Q: What does PET-MAD-S 1.6 (machine-learned potential) give for GaCsF$_4$ [I$\bar{4}$m2]?
A: The formation enthalpy is -2.93 eV atom⁻¹.

Task: estimate the SevenNet-0 (machine-learned potential) result for Pt$_2$PdRuGe$_4$ [Pm].
Answer: formation enthalpy -0.47 eV atom⁻¹

Task: estimate the LDA result for GaB$_7$N$_4$Sb$_4$ [Pmm2] (remark: doubtful: it includes the strain energy of another functional's geometry).
Answer: formation enthalpy 0.21 eV atom⁻¹

Q: What does PBEsol give for GaCu$_2$BSe$_4$ [I$\bar{4}$]?
A: The formation enthalpy is -0.28 eV atom⁻¹.

Q: What does r2SCAN give for ZnBa$_2$GeO$_5$ [Pmm2]?
A: The formation enthalpy is -2.21 eV atom⁻¹.

Q: What does revPBE give for Ag$_3$Pt [Cmmm]?
A: The formation enthalpy is 0.01 eV atom⁻¹.

Task: estimate the SevenNet-l3i5 (machine-learned potential) result for Na2TaNbO6 [P4/m].
Answer: formation enthalpy -2.53 eV atom⁻¹

Task: estimate the LDA result for an atomically thin sheet of SbVSe$_4$ (remark: doubtful).
Answer: formation enthalpy -0.32 eV atom⁻¹

Task: estimate the PBE result for BiFePb$_2$O$_6$ [P4/mmm].
Answer: formation enthalpy -0.99 eV atom⁻¹

Task: estimate the rev-vdW-DF2 result for PtWSe$_2$Te$_2$ [P2/m].
Answer: formation enthalpy -0.10 eV atom⁻¹

Task: estimate the PBE+D3 result for Sn$_2$Cu$_3$Ag$_3$ [Pm] (remark: doubtful: it includes the strain energy of another functional's geometry).
Answer: formation enthalpy -0.01 eV atom⁻¹

Q: What does PBE give for scandium orthotantalate (ScTaO$_4$) [I4$_1$/a]?
A: The formation enthalpy is -3.13 eV atom⁻¹.

Task: estimate the LDA result for Na6SbBi [P-6m2].
Answer: formation enthalpy -0.46 eV atom⁻¹

Q: What does PET-OMat-S (machine-learned potential) give for Sn$_6$AgCoAu$_4$ [P3m1]?
A: The formation enthalpy is -0.13 eV atom⁻¹.

Task: estimate the vdW-DF result for ReWS$_4$ [R3m] (remark: doubtful: it includes the strain energy of another functional's geometry).
Answer: formation enthalpy -0.57 eV atom⁻¹

Task: estimate the PET-OMat-S (machine-learned potential) result for InSc$_2$Y$_2$N$_5$ [C2/m].
Answer: formation enthalpy -1.41 eV atom⁻¹

Q: What does PBEsol give for Ag3InS2 [Ibam]?
A: The formation enthalpy is 0.00 eV atom⁻¹.

Q: What does revTPSS give for CoGe$_2$TeO$_6$ [Fm$\bar{3}$m] (remark: doubtful: it includes the strain energy of another functional's geometry)?
A: The formation enthalpy is -0.68 eV atom⁻¹.

Task: estimate the PBE result for the lutetium iron phosphide LuFe$_4$P$_{12}$ [Im$\bar{3}$, no. 204] (remark: doubtful: it includes the strain energy of another functional's geometry).
Answer: formation enthalpy -0.54 eV atom⁻¹

Q: What does r2SCAN give for AuAgBr$_2$ [R$\bar{3}$m]?
A: The formation enthalpy is -0.21 eV atom⁻¹.

Q: What does BLYP give for GaInSe$_2$ [I222] (remark: doubtful: it includes the strain energy of another functional's geometry)?
A: The formation enthalpy is -0.42 eV atom⁻¹.

Task: estimate the PBE+U result for MgFeF5 [C2/c].
Answer: formation enthalpy -3.13 eV atom⁻¹

Q: What does r2SCAN give for bridgmanite (MgSiO3) [Pnma]?
A: The formation enthalpy is -2.87 eV atom⁻¹.
Measurements on it find a formation enthalpy of -1445.1 kJ/mol, or -2.9955 eV/atom (perovskite, 298.15 K).

Task: estimate the PET-OMAD-S (machine-learned potential) result for Zr2TiN3 [P2/m].
Answer: formation enthalpy -1.92 eV atom⁻¹

Task: estimate the PET-OMAD-S (machine-learned potential) result for Zr$_2$STe$_3$ [P$\bar{3}$m1] (remark: doubtful: it includes the strain energy of another functional's geometry).
Answer: formation enthalpy -0.94 eV atom⁻¹

Task: estimate the PBEsol result for In$_2$TaSc [Cmmm].
Answer: formation enthalpy -0.14 eV atom⁻¹

Task: estimate the LDA result for Au2PbPBi [Amm2] (remark: doubtful: it includes the strain energy of another functional's geometry).
Answer: formation enthalpy 0.25 eV atom⁻¹

Task: estimate the SevenNet-l3i5 (machine-learned potential) result for Ge$_3$Si [R3m].
Answer: formation enthalpy 0.01 eV atom⁻¹

Q: What does LDA give for Se<sub>4</sub>TaY [C2/c, no. 15]?
A: The formation enthalpy is -1.16 eV atom⁻¹.

Task: estimate the RPBE result for Sn$_2$Zr$_3$Ca$_3$C$_2$ [P$\bar{4}$m2].
Answer: formation enthalpy -0.41 eV atom⁻¹

Task: estimate the r2SCAN result for W$_2$TaHfSi$_4$ [Pmmm] (remark: doubtful: it includes the strain energy of another functional's geometry).
Answer: formation enthalpy -0.03 eV atom⁻¹

Task: estimate the PBE+D3(BJ) result for TiWS$_2$Se$_2$ [P3m1].
Answer: formation enthalpy -0.93 eV atom⁻¹